rocksalt yttrium monoselenide
functional: phonons alone in r2SCAN, at 300 K
electron λ_mfp(300 K): 2.9 nm

hexagonal P2 Re3 Si1 Zr3 in P-62m
functional: phonons alone in PBEsol, at 300 K
electron λ_mfp(300 K): 7.2 nm